Computed values

With HSE06 on r²SCAN geometries, we obtain for an O atom (bonded to 1 In, 1 Ga and 1 Zn; to 1 In and 2 Ga without the defect; 2.10 Å from the defect) at an O vacancy holding one H (charge +1; as H on metal; the missing O was bonded to 1 Ga and 2 Zn; nearest metals Ga at 1.6 Å, Zn at 2.0 Å, Zn at 2.1 Å, Zn at 3.4 Å and Ga at 3.6 Å) in amorphous InGaZnO4 of low density (5.24 g/cm³) (remark: such values missed their lab check; a learned potential made the glass) an oxygen-17 quadrupolar coupling C_Q of 4.61 MHz.
Calculations on the elementary step AlHCl2* + * → AlHCl* + Cl* on Al3Ti(110) with Al termination with harmonic transition-state theory on rev-vdW-DF2 (remark: this method missed its lab check on barriers) yield a log10(k_f/s⁻¹) at 200 °C of 9.4, a log10(k_f/s⁻¹) at 300 °C of 10.0, a log10(k_f/s⁻¹) at 400 °C of 10.4, a log10(k_rev/s⁻¹) at 300 °C, per site at unit coverages of 12.2 and a log₁₀ of the surface reaction probability per collision from the gas phase at 300 °C of 0.0.
With r²SCAN+rVV10, we obtain for Ru(EtCp)2 adsorbed on Ru(0001), with a quarter layer of O in hcp hollows (2×2) (non-dissociative adsorption, θ = 0.99 nm⁻²) an adsorbate charge state from Bader charge analysis (net charge, electron gain negative) of 0.10 e and a ΔWF on adsorption of -1.32 eV.
Calculations on the aqueous cleavage of the Si-O bond of Si(OH)3-OSiH3 (a cluster model of SiO2) by OH⁻ with N(CH3)4⁺ (3 further explicit waters, etchant at 1 mol/L, its parts already together, associative path) with ωB97M-V/SMD//B3LYP-D4 (remark: this method missed its lab check) yield a ΔG(separated reactants → reactant complex) at 25 °C of -22.7 kJ mol⁻¹, a ΔG of TS1 for Si-O bond formation at 25 °C with respect to the separate reactants of 29.8 kJ mol⁻¹, a relative Gibbs energy of the intermediate adduct (25 °C, separated reactants taken as zero) of 2.0 kJ mol⁻¹, a G_rel(TS2) at 25 °C (Si–O bond rupture, isolated reactants = 0) of 20.3 kJ mol⁻¹ and a G(product complex) − G(separated reactants) at 25 °C of -23.5 kJ mol⁻¹.
Calculations on brittle cleavage parallel to the (111) crystallographic plane of PtAl2 (Fm-3m) (CaF2-type) with r²SCAN (remark: this method missed its lab check; leaves out plastic flow and lattice trapping) yield a Griffith fracture toughness K_Ic of 0.60 MPa m^0.5.
Calculations on an O atom (bonded to 3 In and 1 Zn at 2.01 to 2.23 Å) in amorphous In-Ga-Zn oxide (In:Ga:Zn = 2:1:3) (defect-free, quenched sample 1) with r²SCAN with semicore states (remark: such values missed their lab check; a learned potential made the glass) yield an oxygen-17 quadrupolar coupling C_Q of -1.00 MHz.
Calculations on an excess nitrogen atom in a-MoN (individual cell, minimum-energy site, local environment: Mo at 2.02, 2.04, 2.09, 2.13 Å) with r²SCAN (remark: a learned potential made the glass) yield a Bader charge on N of -1.25 e, an approximate V̄_N per atom of 2.4 Å³ and a max. host atom displacement (Mo moves most) of 0.28 angstrom.
With r²SCAN-D4//ωB97X-D3(BJ), we obtain for the gas-phase DEA reaction AlCl2(NH2) + e⁻ → AlCl(NH2)⁻ + Cl (remark: not checked against measurements) a thermodynamic threshold energy at 0 K of 3.51 eV.
With GGA-PBEsol, we obtain for shandite-type Rh3Tl2S2 (r2SCAN lattice parameters and atomic positions) a ρ₀λ product along a (constant mean free path approximation) of 20.6 ×10⁻¹⁶ Ω m², a c-axis ρ₀λ figure of merit in the constant-mean-free-path approximation of 16.5 ×10⁻¹⁶ Ω m² and a ρλ product (constant mean free path, from the direction-averaged conductivity) of 19.0 ×10⁻¹⁶ Ω m².
Calculations on S diffusion along the Σ5 (310)[001] symmetric tilt grain boundary in fcc Cu with r²SCAN (remark: this method missed its lab check) yield an activation energy Q for diffusion parallel to [001], incl. any defect formation of 0.69 eV, an activation energy Q for diffusion parallel to [1-30], incl. any defect formation of 1.12 eV, a minimum activation energy over directions, referenced to bulk diffusion of -0.78 eV and an activation energy of the triple product sδD_gb minus that of bulk diffusion (easiest direction) of -1.81 eV.
With PBE0-D3(BJ), we obtain for the gas-phase reaction Zr(SiH3)(OMe)3 → Zr(SiH3)(OMe)2 + OMe a Zr-O internuclear distance to the outgoing ligand in the undissociated reactant of 1.909 angstrom, a total Mayer-Wiberg bond order to the leaving ligand of 1.03, a relaxed force constant of the bond that breaks of 394 N/m, a QTAIM charge of the leaving ligand in the reactant of -0.64 e and a D_e (frozen fragment geometries) of 515 kJ mol⁻¹.
With HSE, we obtain for oxygen interstitial defect in a-Ga-Zn-O, Ga/Zn = 2/1 (site that forms a peroxide in charge state 0, with O–Ga bond lengths of 2.06 and 2.22 Å for one O and 1.95 and 2.08 Å for the other, E_F at the CBM, referenced to ½O2) (remark: a learned potential made the glass; not checked against measurements, and a related check on crystals missed; a single hole may be bound too weakly; one site in one model) a ΔE_f (charge -1) of 0.03 eV.
With harmonic transition-state theory on rev-vdW-DF2, we obtain for the reaction SiF3* → SiF2* + F* on Mo(111) (remark: this method missed its lab check on barriers) a log10(k_f/s⁻¹) at 200 °C of 8.1, a log10(k_f/s⁻¹) at 300 °C of 9.1, a log10(k_f/s⁻¹) at 400 °C of 9.7 and a log10(k_rev/s⁻¹) at 300 °C, per site at unit coverages of 8.1.
With B2GP-PLYP-D3(BJ)//ωB97X-D3(BJ), we obtain for gaseous W(O)H2 (name: dihydridooxotungsten) (remark: not checked against measurements) a vertical ionization potential of 9.43 eV, an adiabatic ionization energy of 8.23 eV and a vertical electron affinity of 1.23 eV.
Calculations on the Zr_Si defect in beta-Si3N4 (charge 0, atom: N with 3 Si at 1.76 to 1.77 Å and 1 Zr at 2.83 Å, 2.8 Å from the defect) with r²SCAN ΔSCF (remark: such values missed their lab check) yield a nitrogen 1s core-electron binding energy minus its value at the same site in the defect-free lattice of 0.41 eV, a N 1s core-level binding energy shift relative to the average over N sites in the perfect crystal of 0.51 eV, an initial-state contribution to the N 1s core-level shift relative to the same site in the perfect crystal of 0.55 eV and a final-state relaxation contribution to the N 1s BE shift from the perfect-lattice value at the same site of -0.14 eV.
With r²SCAN+rVV10 on rev-vdW-DF2 geometries, we obtain for an ordered monolayer of the alkyne C6H10 (R-C≡CH → RCC* + ½ H2, R = butyl) on bare Co(0001) (remark: this kind of calculation missed its lab check) a packing density with the lowest energy per molecule among 3.81, 4.76 and 5.44 of 3.81 molecules/nm².